First-principles data

Q: What does HSE06 ΔSCF on r2SCAN+rVV10 geometries give for a C atom (bonded to 3 H and C; one of 10 alike) of intact adsorbed bis(N,N'-diisopropylacetamidinato)magnesium on (101) face of alpha-cristobalite SiO$_2$ carrying 4.9 hydroxyls per square nanometre as single silanols (0.61 nm⁻² coverage) (remark: not checked against measurements; at best metastable, as a reacted form is lower)?
A: The core-level C 1s binding-energy shift (relative to C bonded to 3 H and C in gaseous Mg(iPr-amd)2, a mean over 10 such atoms) is -0.03 eV.

Q: What does HSE06 ΔSCF on r2SCAN+rVV10 geometries give for a C atom (bonded to 3 H and Si; C-Si 1.87 Å) of intact adsorbed SiMe2Cl2 on OH-terminated m-HfO$_2$($\bar{1}$11) (terminal OH: 2.3 nm⁻², bridging OH: 2.3 nm⁻²) (0.76 nm⁻² coverage) (remark: not checked against measurements; partly dissociated, with a bond stretched by over 18%; at best metastable, as a reacted form is lower)?
A: The core-level C 1s binding-energy shift (relative to C bonded to 3 H and Si in gaseous SiMe2Cl2) is -1.19 eV.